Q: What does BEEF-vdW give for S1 Sc2 Te1 (space group P6₃/mmc, No. 194)?
A: The volume is 21.3 Å3/atom.

Task: estimate the r²SCAN result for orthorhombic tungsten phosphide (+4.5% biaxial (001) strain at constant perpendicular cell length).
Answer: lowest zone-centre optic mode frequency (negative when imaginary) 103.7 cm-1

Task: estimate the MACE-MPA-0 (machine-learned potential) result for Cr1 Rh2 (space group Immm, No. 71) (remark: not the ground state).
Answer: bulk modulus K 228 GPa

Task: estimate the r²SCAN result for Cr1 Ni2 (space group Cmcm, No. 63) (at the lattice parameters of WNi₂).
Answer: density of states N(E) averaged over approximately EF ± 0.2 eV 0.905 states/eV per atom